Relaxed structures from a DFT study of these cases:
- bis(ethylcyclopentadienyl)ruthenium adsorbed on a full inhibitor layer of pyridine (bound by pyridine → pyridine*; 1.9 per nm²) on a disordered RuO2 layer on Ru(0001), with 3.8 OH per nm² (a model of ruthenium's native oxide)
- the reaction Ru(EtCp)2 → C14H17Ru* + H* (by C-H scission, and then H2O leaves to the gas; Ru(EtCp)2 = bis(ethylcyclopentadienyl)ruthenium) at a full inhibitor layer of pyridine (bound by pyridine → pyridine*; 1.9 per nm²) on a disordered RuO2 layer on Ru(0001), with 3.8 OH per nm² (a model of ruthenium's native oxide)
- the reaction O-H* + Ru(EtCp)2 → O-Ru(EtCp)* + EtCpH (Ru(EtCp)2 = bis(ethylcyclopentadienyl)ruthenium) at a full inhibitor layer of pyridine (bound by pyridine → pyridine*; 1.9 per nm²) on a disordered RuO2 layer on Ru(0001), with 3.8 OH per nm² (a model of ruthenium's native oxide)
- bis(ethylcyclopentadienyl)ruthenium adsorbed on a full inhibitor layer of pyridine (bound by pyridine → pyridine*; 1.9 per nm²), less one molecule per cell, on a disordered RuO2 layer on Ru(0001), with 3.8 OH per nm² (a model of ruthenium's native oxide)
- the reaction Ru(EtCp)2 → C14H17Ru* + H* (by C-H scission, and then H2O leaves to the gas; Ru(EtCp)2 = bis(ethylcyclopentadienyl)ruthenium) at a full inhibitor layer of pyridine (bound by pyridine → pyridine*; 1.9 per nm²), less one molecule per cell, on a disordered RuO2 layer on Ru(0001), with 3.8 OH per nm² (a model of ruthenium's native oxide)
- the reaction O-H* + Ru(EtCp)2 → O-Ru(EtCp)* + EtCpH (Ru(EtCp)2 = bis(ethylcyclopentadienyl)ruthenium) at a full inhibitor layer of pyridine (bound by pyridine → pyridine*; 1.9 per nm²), less one molecule per cell, on a disordered RuO2 layer on Ru(0001), with 3.8 OH per nm² (a model of ruthenium's native oxide)

They can include metastable forms and reference structures, such as a clean host or a free molecule. Learned potentials proposed many of the starting structures, and made any amorphous part.

A slab (C29H39N3O35Ru92, net moment 3.7 μB), relaxed in r2SCAN+rVV10 with the first 25 atoms held:
198
Lattice="13.485 0 0 -6.7425 11.6784 0 0 0 30" pbc="T T F"
Ru 1.348 0.779 6
Ru 4.045 0.779 6
Ru 6.742 0.779 6
Ru 9.439 0.779 6
Ru 12.136 0.779 6
Ru 0 3.114 6
Ru 2.697 3.114 6
Ru 5.394 3.114 6
Ru 8.091 3.114 6
Ru 10.788 3.114 6
Ru -1.349 5.45 6
Ru 1.348 5.45 6
Ru 4.045 5.45 6
Ru 6.742 5.45 6
Ru 9.439 5.45 6
Ru -2.697 7.786 6
Ru 0 7.786 6
Ru 2.697 7.786 6
Ru 5.394 7.786 6
Ru 8.091 7.786 6
Ru -4.046 10.121 6
Ru -1.349 10.121 6
Ru 1.348 10.121 6
Ru 4.045 10.121 6
Ru 6.742 10.121 6
Ru 5.392 1.563 8.024
Ru 1.344 3.898 8.029
Ru 9.425 3.875 8.019
Ru -2.677 6.225 8.022
Ru -0.021 6.24 8.037
Ru 2.725 6.24 8.05
Ru 8.08 6.253 8.034
Ru -4.048 8.544 8.046
Ru -1.352 8.565 8.042
Ru 1.35 8.564 8.037
Ru 6.745 8.56 8.036
Ru -5.375 10.915 8.036
Ru -2.71 10.892 8.034
Ru 0.009 1.536 8.075
Ru 10.782 1.532 8.073
Ru 2.67 1.565 8.07
Ru 8.102 1.551 8.077
Ru -1.356 3.896 8.057
Ru 4.046 3.901 8.053
Ru 6.753 3.872 8.056
Ru 5.396 6.226 8.061
Ru 4.072 8.592 8.074
Ru -0.003 10.897 8.054
Ru 2.713 10.881 8.093
Ru 5.393 10.914 8.061
Ru 9.436 5.418 10.013
Ru 1.344 5.526 10.027
Ru 6.678 0.742 10.106
Ru 4.047 0.867 10.102
Ru 5.395 3.085 10.109
Ru 10.732 3.084 10.057
Ru -0.025 3.183 10.075
Ru 2.63 3.169 10.138
Ru 6.762 5.41 10.077
Ru 4.087 5.465 10.149
Ru -2.704 7.724 10.086
Ru -0.027 7.797 10.112
Ru 2.771 7.795 10.111
Ru 1.241 10.026 10.132
Ru -3.986 10.052 10.105
Ru -1.308 10.122 10.125
Ru 6.82 10.261 10.057
Ru 1.313 0.838 10.241
Ru 9.434 0.851 10.223
Ru 12.168 0.852 10.21
Ru 8.112 3.032 10.168
Ru -1.307 5.448 10.201
Ru 5.43 7.712 10.16
Ru 8.145 7.795 10.157
Ru 4.239 10.073 10.274
O 2.577 10.731 11.395
O -0.668 4.232 11.776
O -2.788 9.795 11.831
O 9.028 2.07 11.914
O 9.538 5.009 11.902
O 6.526 0.477 12.01
O 4.04 1.294 11.984
O 6.723 5.04 12.033
O 1.158 6.048 11.986
O 2.301 3.445 12.091
O 5.616 7.463 12.123
O 2.982 7.915 12.107
O 1.353 1.088 12.244
O 11.992 1.248 12.161
O 8.368 7.638 12.22
O 5.057 10.093 12.191
Ru -3.903 11.505 12.301
Ru 6.545 11.482 12.318
Ru 4.179 3.233 12.368
O 4.123 5.278 12.367
Ru 6.749 8.985 12.351
Ru 7.055 2.266 12.609
Ru -3.064 7.941 12.634
Ru 1.655 9.301 12.638
Ru -2.168 5.419 12.722
Ru -0.317 7.434 12.682
Ru -0.865 10.328 12.737
O -5.387 10.358 12.869
Ru 0.863 4.475 13.124
Ru 8.168 5.73 13.112
Ru 2.623 6.381 13.254
Ru 5.736 5.971 13.464
O 5.452 2.602 13.569
O 8.043 3.802 13.649
O -1.499 8.613 13.602
O 11.006 3.826 13.825
O -0.528 5.765 13.797
O -3.472 6.419 13.809
O 1.255 7.782 13.829
O 0.716 10.476 13.773
O -2.467 11.181 13.835
O 0.188 2.935 13.893
Ru 9.507 2.536 14.018
H 4.565 0.375 14.146
H 7.923 0.436 14.083
Ru 11.979 2.095 14.078
H 4.304 9.242 14.113
O 7.82 1.399 14.282
O 13.027 0.351 14.376
O 10.471 0.97 14.511
O 7.233 6.665 14.464
O 4.203 6.824 14.522
N 6.329 9.16 14.452
O 2.265 4.805 14.582
H 5.684 3.819 14.653
H 5.605 11.433 14.719
O 5.546 4.741 14.942
H -5.153 9.168 14.934
C 5.065 9.272 14.879
H 4.156 6.184 15.253
C 7.332 9.234 15.337
H 3.71 1.818 15.387
H 1.801 5.111 15.373
H 9.643 5.129 15.414
H -0.869 4.564 15.587
H -0.902 10.346 15.633
H 1.462 0.36 15.744
N 9.32 3.152 15.942
H -3.131 8.879 15.879
N -1.308 2.598 16.05
C 9.329 4.469 16.211
C 4.761 9.464 16.219
C 3.29 1.509 16.334
C -0.927 3.841 16.392
C 2.1 0.748 16.526
H 3.723 9.548 16.512
H 8.963 1.241 16.607
C -1.414 10.127 16.557
H 11.732 0.684 16.666
C -2.6 9.351 16.692
C 7.106 9.423 16.687
H 1.547 10.275 16.766
C 8.96 2.282 16.898
C 12.053 1.661 17.001
H 5.681 2.69 16.988
H 4.007 4.546 17.102
C 5.796 9.535 17.138
H 7.957 9.52 17.349
H 6.981 0.549 17.542
C 8.963 4.957 17.452
Ru -2.967 11.368 17.48
C 3.822 1.876 17.61
H 8.967 6.027 17.609
C -0.655 4.178 17.706
C 4.994 2.773 17.836
C 1.518 10.519 17.831
C 1.882 0.643 17.936
H -0.362 5.194 17.937
C -0.987 10.536 17.858
C 4.559 4.232 17.99
H 5.425 4.892 18.085
C -2.914 9.27 18.085
H 2.422 11.086 18.079
C 0.252 11.317 18.147
C 8.611 2.706 18.167
H 5.587 9.682 18.192
C 12.302 1.938 18.332
H 1.06 0.133 18.413
H 1.544 9.581 18.391
C 8.601 4.066 18.451
H -3.743 8.736 18.526
C 2.937 1.342 18.604
H 5.544 2.449 18.727
C -0.779 3.213 18.696
C -1.917 10 18.804
H 8.334 1.972 18.911
H 3.918 4.357 18.866
H 12.182 1.151 19.066
H 0.244 11.63 19.196
H 8.307 4.421 19.431
H 3.053 1.451 19.673
H -0.565 3.452 19.73
H -1.868 10.127 19.876

A slab (C29H39N3O35Ru92, net moment 4.6 μB), relaxed in r2SCAN+rVV10 with the first 25 atoms held:
198
Lattice="13.485 0 0 -6.7425 11.6784 0 0 0 30" pbc="T T F"
Ru 1.348 0.779 6
Ru 4.045 0.779 6
Ru 6.742 0.779 6
Ru 9.439 0.779 6
Ru 12.136 0.779 6
Ru 0 3.114 6
Ru 2.697 3.114 6
Ru 5.394 3.114 6
Ru 8.091 3.114 6
Ru 10.788 3.114 6
Ru -1.349 5.45 6
Ru 1.348 5.45 6
Ru 4.045 5.45 6
Ru 6.742 5.45 6
Ru 9.439 5.45 6
Ru -2.697 7.786 6
Ru 0 7.786 6
Ru 2.697 7.786 6
Ru 5.394 7.786 6
Ru 8.091 7.786 6
Ru -4.046 10.121 6
Ru -1.349 10.121 6
Ru 1.348 10.121 6
Ru 4.045 10.121 6
Ru 6.742 10.121 6
Ru 5.391 1.565 8.023
Ru 1.344 3.896 8.029
Ru 9.425 3.876 8.021
Ru -2.676 6.225 8.023
Ru -0.022 6.24 8.037
Ru 2.725 6.241 8.048
Ru 8.082 6.254 8.035
Ru -1.352 8.563 8.042
Ru 1.351 8.564 8.035
Ru 6.746 8.559 8.037
Ru -5.371 10.915 8.037
Ru -2.711 10.892 8.033
Ru 0.01 1.535 8.077
Ru 10.783 1.532 8.073
Ru 2.668 1.566 8.069
Ru 8.103 1.552 8.075
Ru -1.356 3.897 8.058
Ru 4.044 3.902 8.055
Ru 6.751 3.872 8.055
Ru 5.397 6.227 8.06
Ru -4.047 8.544 8.051
Ru 4.072 8.592 8.073
Ru -0.004 10.897 8.05
Ru 2.715 10.882 8.091
Ru 5.394 10.914 8.062
Ru 9.436 5.416 10.015
Ru 1.344 5.524 10.025
Ru 6.677 0.742 10.1
Ru 4.047 0.866 10.094
Ru 5.388 3.086 10.11
Ru 10.733 3.084 10.057
Ru -0.024 3.181 10.076
Ru 2.632 3.173 10.137
Ru 6.763 5.408 10.074
Ru 4.087 5.465 10.146
Ru -2.703 7.722 10.091
Ru -0.026 7.799 10.111
Ru 2.774 7.795 10.113
Ru -3.972 10.047 10.118
Ru 1.244 10.029 10.124
Ru -1.303 10.126 10.117
Ru 6.825 10.259 10.058
Ru 1.312 0.841 10.248
Ru 12.168 0.849 10.211
Ru 9.434 0.851 10.223
Ru 8.115 3.033 10.168
Ru -1.306 5.45 10.209
Ru 5.434 7.712 10.16
Ru 8.147 7.794 10.16
Ru 4.243 10.073 10.273
O 2.579 10.729 11.39
O -0.675 4.22 11.776
O 9.015 2.079 11.907
O 9.531 4.995 11.906
O -2.821 9.789 11.861
O 6.518 0.474 11.998
O 4.027 1.291 11.972
O 6.722 5.029 12.028
O 1.153 6.038 11.982
O 2.317 3.441 12.097
O 5.623 7.459 12.117
O 2.99 7.9 12.108
O 1.344 1.096 12.247
O 11.993 1.24 12.166
O 8.369 7.628 12.224
O 5.061 10.089 12.188
Ru 6.754 8.982 12.349
Ru -3.912 11.51 12.311
Ru 6.549 11.478 12.322
Ru 4.203 3.216 12.392
O 4.123 5.263 12.363
Ru 7.039 2.265 12.606
Ru -3.069 7.925 12.644
Ru 1.65 9.281 12.613
Ru -2.177 5.398 12.732
Ru -0.324 7.417 12.671
Ru -0.875 10.324 12.728
O -5.389 10.354 12.883
Ru 0.859 4.464 13.123
Ru 8.164 5.713 13.114
Ru 2.621 6.363 13.248
Ru 5.728 5.954 13.455
O 5.449 2.575 13.579
O -1.495 8.605 13.595
O 8.02 3.795 13.674
O 0.722 10.479 13.727
O 10.99 3.808 13.838
O -0.534 5.756 13.796
O -3.478 6.398 13.818
O 1.247 7.771 13.815
O 0.178 2.94 13.901
O -2.416 11.24 13.86
H 7.914 0.413 14.046
H 4.635 0.464 14.048
Ru 9.5 2.513 14.026
Ru 11.974 2.076 14.086
H 4.296 9.267 14.078
O 7.817 1.375 14.262
O 13.053 0.353 14.386
N 6.313 9.141 14.447
O 10.489 0.946 14.507
O 7.227 6.656 14.457
O 4.198 6.792 14.519
O 2.259 4.792 14.573
H 5.651 11.42 14.741
H 6.167 3.97 14.833
O 5.552 4.711 14.927
C 5.044 9.25 14.858
H -5.175 9.076 14.967
H 4.139 6.186 15.276
H 1.801 5.096 15.368
C 7.302 9.144 15.353
H 9.573 5.042 15.55
H -1.026 4.593 15.575
H -2.444 9.577 15.596
H 3.578 1.503 15.934
N 9.29 3.033 15.965
H 1.018 9.167 15.991
H -0.441 11.248 16.006
N -1.3 2.6 16.058
C 4.717 9.371 16.201
H 1.931 10.65 16.218
C 9.254 4.334 16.305
C -0.998 3.87 16.382
H 3.93 3.918 16.427
H 8.959 1.078 16.521
H 3.676 9.449 16.479
C -2.266 9.33 16.63
H 11.932 0.656 16.695
C 7.049 9.241 16.707
C 1.183 9.999 16.679
H 1.473 0.133 16.876
C 3.887 1.815 16.936
C 8.916 2.103 16.862
C -0.116 10.763 16.93
H 4.979 1.734 16.97
C 12.191 1.658 17.011
H 2.383 3.362 17.107
H -3.886 7.875 17.111
C 5.734 9.354 17.14
C 3.471 3.269 17.173
C -3.032 8.446 17.444
H 7.885 9.253 17.395
C -1.199 9.859 17.418
C 8.828 4.741 17.556
H 1.587 9.603 17.616
C -0.681 4.231 17.68
H 0.055 11.562 17.662
C 2.05 0.178 17.789
H 8.797 5.799 17.779
C 3.268 0.91 17.948
H -0.46 5.269 17.896
C 8.496 2.448 18.132
H 3.777 3.598 18.17
H 5.506 9.427 18.199
C -0.974 1.95 18.325
Ru -3.087 10.464 18.316
C 8.44 3.79 18.488
C -0.659 3.257 18.669
C -2.445 8.418 18.747
C -1.31 9.288 18.729
H 8.204 1.666 18.821
C -5.007 11.225 19.033
H 12.524 1.154 19.056
H -5.872 10.615 19.243
C 3.701 0.724 19.3
H 8.094 4.087 19.47
H -2.785 7.833 19.588
H -0.643 9.477 19.557
H 4.589 1.158 19.736
H -0.396 3.51 19.689
C -3.983 11.563 19.971
H -3.939 11.253 21.004

A slab (C29H39N3O35Ru92, net moment 3.3 μB), relaxed in r2SCAN+rVV10 with the first 25 atoms held:
198
Lattice="13.485 0 0 -6.7425 11.6784 0 0 0 30" pbc="T T F"
Ru 1.348 0.779 6
Ru 4.045 0.779 6
Ru 6.742 0.779 6
Ru 9.439 0.779 6
Ru 12.136 0.779 6
Ru 0 3.114 6
Ru 2.697 3.114 6
Ru 5.394 3.114 6
Ru 8.091 3.114 6
Ru 10.788 3.114 6
Ru -1.349 5.45 6
Ru 1.348 5.45 6
Ru 4.045 5.45 6
Ru 6.742 5.45 6
Ru 9.439 5.45 6
Ru -2.697 7.786 6
Ru 0 7.786 6
Ru 2.697 7.786 6
Ru 5.394 7.786 6
Ru 8.091 7.786 6
Ru -4.046 10.121 6
Ru -1.349 10.121 6
Ru 1.348 10.121 6
Ru 4.045 10.121 6
Ru 6.742 10.121 6
Ru 5.389 1.564 8.049
Ru -1.357 3.901 8.049
Ru 1.347 3.894 8.031
Ru 6.74 3.876 8.046
Ru 9.442 3.888 7.989
Ru -2.675 6.231 8.019
Ru -0.023 6.238 8.033
Ru 2.719 6.233 8.047
Ru 8.079 6.261 8.024
Ru -4.051 8.546 8.04
Ru -1.353 8.571 8.04
Ru 1.351 8.559 8.032
Ru 6.737 8.559 8.036
Ru -5.382 10.913 8.038
Ru -2.707 10.901 8.037
Ru -0.004 10.887 8.043
Ru 0.001 1.537 8.077
Ru 8.108 1.546 8.072
Ru 10.784 1.531 8.09
Ru 2.68 1.573 8.085
Ru 4.04 3.884 8.084
Ru 5.381 6.231 8.052
Ru 4.066 8.589 8.069
Ru 2.709 10.896 8.1
Ru 5.394 10.918 8.063
Ru 6.757 5.434 10.036
Ru 9.436 5.412 9.991
Ru 1.331 5.514 10.026
Ru 6.691 0.71 10.123
Ru 4.045 0.872 10.147
Ru 8.11 3.114 10.068
Ru 10.726 3.101 10.062
Ru -0.035 3.184 10.068
Ru -2.709 7.732 10.08
Ru -0.031 7.79 10.102
Ru 2.765 7.784 10.105
Ru 1.238 10.008 10.122
Ru -4.009 10.065 10.087
Ru -1.307 10.108 10.13
Ru 6.813 10.255 10.067
Ru 1.339 0.819 10.2
Ru 12.173 0.857 10.246
Ru 5.463 3.069 10.154
Ru 2.572 3.166 10.172
Ru 4.076 5.436 10.157
Ru -1.325 5.454 10.218
Ru 5.405 7.704 10.163
Ru 8.14 7.794 10.156
Ru 9.475 0.883 10.286
Ru 4.233 10.062 10.27
O 2.565 10.67 11.395
O -0.709 4.209 11.778
O -2.778 9.706 11.791
O 9.526 4.914 11.868
O 6.556 0.375 12.012
O 6.763 5.152 11.952
O 1.115 6.037 11.98
O 4.003 1.252 12.053
O 5.526 7.474 12.131
O 2.951 7.898 12.1
O 1.355 1.005 12.223
O 12.036 1.217 12.214
O 9.356 1.629 12.195
O 5.8 2.94 12.239
O 2.107 3.418 12.163
O 8.352 7.6 12.227
O 5.03 10.059 12.186
Ru -3.911 11.425 12.303
Ru 6.524 11.429 12.342
Ru 7.444 2.068 12.38
O 4.069 5.235 12.376
Ru 6.722 8.954 12.352
Ru 3.955 3.203 12.474
Ru -3.078 7.877 12.643
Ru 1.632 9.279 12.631
Ru -2.202 5.347 12.739
Ru -0.345 7.417 12.673
Ru -0.88 10.242 12.758
O -5.4 10.298 12.892
Ru 0.768 4.494 13.144
Ru 8.19 5.713 13.089
Ru 2.579 6.363 13.248
Ru 5.734 5.976 13.368
O 8.103 3.678 13.574
O -1.531 8.556 13.623
O 10.986 3.705 13.827
O -0.604 5.791 13.827
O -3.496 6.348 13.824
O 1.231 7.761 13.83
O 0.687 10.409 13.804
O -2.546 11 13.816
O 0.133 2.962 13.951
Ru 9.556 2.374 14.116
H 4.349 9.803 14.119
H 4.444 0.177 14.205
H 7.925 0.329 14.196
Ru 11.988 2.022 14.158
O 13.158 0.348 14.434
O 7.852 1.301 14.359
O 7.222 6.602 14.449
C 3.877 2.431 14.47
H 6.715 3.916 14.475
O 4.18 6.73 14.493
N 6.271 9.168 14.484
H 0.573 0.668 14.589
O 2.149 4.865 14.595
H 4.275 7.681 14.638
O 10.538 0.838 14.652
H 1.688 2.254 14.83
O 5.962 4.487 14.796
C 5.05 9.531 14.902
H 6.02 1.887 15.002
H 5.165 3.942 14.973
H 8.215 8.727 15.006
C 2.684 1.943 15.107
C 4.963 1.798 15.202
H 1.714 5.242 15.37
C 7.225 8.932 15.389
H 9.548 5.033 15.464
H -1.039 4.526 15.688
N 9.309 3.052 16.017
C 3.005 1.009 16.147
N -1.306 2.52 16.116
C 4.429 0.931 16.213
C 4.713 9.576 16.245
C 9.288 4.371 16.28
H -5.009 11.022 16.283
C -1.042 3.787 16.482
H 4.125 5.843 16.471
H 3.704 9.856 16.522
H 11.951 0.554 16.666
H 9.02 1.135 16.705
Ru 3.832 2.937 16.677
C 6.96 8.951 16.751
C 2.018 0.195 16.91
H 5.013 0.3 16.867
H 1.106 0.782 17.045
C 12.154 1.549 17.042
C 9.003 2.178 16.993
C 4.008 5.073 17.22
C 5.68 9.252 17.188
H 7.76 8.729 17.446
H 1.783 4.916 17.474
C 8.971 4.854 17.537
H 6.116 4.468 17.634
C 2.773 4.563 17.719
H 8.956 5.924 17.694
C -0.818 4.119 17.807
C 5.063 4.331 17.829
H -0.635 5.154 18.065
H -3.379 10.692 18.14
H 5.441 9.244 18.246
C 8.707 2.598 18.276
C -4.231 11.366 18.256
C 12.387 1.817 18.379
C 3.067 3.511 18.639
C 8.688 3.959 18.559
C 4.49 3.358 18.711
C -0.839 3.123 18.775
H -5.019 10.82 18.779
H 2.827 0.52 18.889
H 8.494 1.861 19.038
H 12.367 1.003 19.093
H 6.134 2.082 19.092
H 2.341 2.928 19.188
C 5.242 2.435 19.613
H 8.447 4.311 19.554
H 4.634 1.551 19.824
H -0.657 3.361 19.815
H 6.243 4.001 20.735
C 5.638 3.112 20.927
H 4.754 3.434 21.48
H 6.212 2.437 21.566

A slab (C29H39N3O35Ru92, net moment 5 μB), relaxed in r2SCAN+rVV10 with the first 25 atoms held:
198
Lattice="13.485 0 0 -6.7425 11.6784 0 0 0 30" pbc="T T F"
Ru 1.348 0.779 6
Ru 4.045 0.779 6
Ru 6.742 0.779 6
Ru 9.439 0.779 6
Ru 12.136 0.779 6
Ru 0 3.114 6
Ru 2.697 3.114 6
Ru 5.394 3.114 6
Ru 8.091 3.114 6
Ru 10.788 3.114 6
Ru -1.349 5.45 6
Ru 1.348 5.45 6
Ru 4.045 5.45 6
Ru 6.742 5.45 6
Ru 9.439 5.45 6
Ru -2.697 7.786 6
Ru 0 7.786 6
Ru 2.697 7.786 6
Ru 5.394 7.786 6
Ru 8.091 7.786 6
Ru -4.046 10.121 6
Ru -1.349 10.121 6
Ru 1.348 10.121 6
Ru 4.045 10.121 6
Ru 6.742 10.121 6
Ru -1.357 3.902 8.049
Ru 1.347 3.894 8.031
Ru 6.74 3.876 8.045
Ru 9.442 3.888 7.988
Ru -2.674 6.23 8.019
Ru -0.024 6.238 8.033
Ru 2.719 6.234 8.047
Ru 8.079 6.261 8.024
Ru -4.051 8.546 8.04
Ru -1.352 8.571 8.04
Ru 1.352 8.559 8.033
Ru 6.738 8.559 8.036
Ru -5.381 10.913 8.038
Ru -2.707 10.901 8.036
Ru -0.003 10.887 8.043
Ru 0.001 1.537 8.077
Ru 8.109 1.546 8.073
Ru 10.785 1.532 8.089
Ru 2.68 1.573 8.085
Ru 5.389 1.564 8.05
Ru 4.04 3.884 8.084
Ru 5.381 6.231 8.051
Ru 4.066 8.589 8.069
Ru 2.709 10.896 8.1
Ru 5.394 10.918 8.062
Ru 6.758 5.435 10.036
Ru 9.436 5.411 9.991
Ru 1.331 5.515 10.025
Ru 6.69 0.709 10.124
Ru 4.044 0.875 10.148
Ru 8.111 3.114 10.068
Ru 10.726 3.101 10.062
Ru -0.035 3.184 10.068
Ru -2.709 7.731 10.08
Ru -0.031 7.791 10.103
Ru 2.766 7.785 10.106
Ru 1.238 10.009 10.121
Ru -4.01 10.066 10.087
Ru -1.307 10.108 10.13
Ru 6.813 10.255 10.066
Ru 1.339 0.817 10.199
Ru 12.173 0.858 10.245
Ru 5.464 3.069 10.155
Ru 2.571 3.169 10.173
Ru 4.077 5.436 10.157
Ru -1.323 5.455 10.219
Ru 5.405 7.703 10.163
Ru 8.142 7.794 10.157
Ru 9.475 0.882 10.286
Ru 4.233 10.061 10.268
O 2.567 10.672 11.394
O -0.707 4.208 11.779
O -2.774 9.701 11.789
O 9.527 4.915 11.869
O 6.553 0.376 12.013
O 3.991 1.258 12.049
O 6.765 5.154 11.952
O 1.116 6.037 11.98
O 5.528 7.474 12.131
O 2.954 7.897 12.101
O 1.355 1.002 12.223
O 12.037 1.218 12.212
O 9.36 1.633 12.194
O 5.802 2.942 12.239
O 2.111 3.424 12.162
O 8.356 7.6 12.227
O 5.031 10.059 12.183
Ru -3.91 11.422 12.306
Ru 6.525 11.431 12.339
Ru 7.447 2.069 12.38
O 4.069 5.235 12.375
Ru 6.723 8.954 12.351
Ru 3.959 3.203 12.473
Ru -3.074 7.875 12.644
Ru 1.635 9.277 12.63
Ru -2.199 5.347 12.74
Ru -0.343 7.416 12.673
Ru -0.875 10.236 12.757
O -5.398 10.296 12.89
Ru 0.771 4.493 13.144
Ru 8.192 5.714 13.09
Ru 2.582 6.363 13.247
Ru 5.734 5.975 13.368
O 8.106 3.678 13.577
O -1.528 8.554 13.625
O 10.99 3.705 13.83
O -0.602 5.789 13.828
O -3.493 6.347 13.827
O 1.234 7.761 13.831
O 0.693 10.41 13.802
O -2.536 11.002 13.811
O 0.139 2.96 13.951
Ru 9.561 2.373 14.115
H 4.342 9.803 14.109
H 4.455 0.181 14.197
H 7.929 0.328 14.192
Ru 11.992 2.022 14.158
O 13.161 0.347 14.431
O 7.857 1.3 14.356
O 7.223 6.604 14.448
C 3.884 2.428 14.47
H 6.72 3.92 14.475
O 4.181 6.73 14.494
N 6.263 9.17 14.482
H 0.578 0.663 14.586
O 2.153 4.863 14.593
H 4.276 7.68 14.64
O 10.543 0.837 14.65
H 1.695 2.232 14.826
O 5.965 4.487 14.797
C 5.041 9.536 14.895
H 6.031 1.906 15.013
H 5.169 3.941 14.97
H 8.204 8.725 15.012
C 2.693 1.926 15.103
C 4.973 1.804 15.205
H 1.717 5.239 15.369
C 7.214 8.936 15.392
H 9.541 5.029 15.472
H -1.047 4.526 15.693
N 9.314 3.045 16.019
C 3.02 0.991 16.141
N -1.299 2.518 16.116
C 4.445 0.927 16.212
C 4.702 9.594 16.237
C 9.284 4.363 16.285
H -4.871 10.924 16.279
C -1.042 3.786 16.485
H 4.134 5.821 16.456
H 3.694 9.88 16.509
H 11.973 0.549 16.66
H 9.037 1.124 16.701
Ru 3.828 2.924 16.676
C 6.946 8.965 16.752
C 2.046 0.142 16.884
H 5.034 0.304 16.869
H 1.085 0.66 16.931
C 12.175 1.543 17.039
C 9.012 2.166 16.992
C 4.01 5.056 17.209
C 5.666 9.278 17.185
H 1.782 4.907 17.45
C 8.961 4.84 17.543
H 7.742 8.744 17.451
H 6.113 4.437 17.633
C 2.77 4.554 17.704
H 8.938 5.91 17.704
C -0.811 4.114 17.809
C 5.058 4.31 17.827
H -0.633 5.149 18.071
H 5.428 9.286 18.243
C 8.71 2.581 18.275
H -3.338 10.825 18.258
C -4.261 11.408 18.282
C 12.419 1.807 18.375
C 3.053 3.504 18.631
C 8.68 3.941 18.561
C 4.475 3.344 18.711
C -0.816 3.113 18.773
H -5.028 10.797 18.764
H 2.658 0.608 18.905
H 8.499 1.84 19.034
H 12.411 0.99 19.085
H 6.121 2.073 19.111
H 2.32 2.926 19.176
C 5.218 2.419 19.62
H 8.432 4.289 19.557
H 4.611 1.531 19.817
H -0.627 3.349 19.814
H 6.196 3.985 20.761
C 5.591 3.094 20.941
H 4.697 3.412 21.48
H 6.157 2.42 21.589
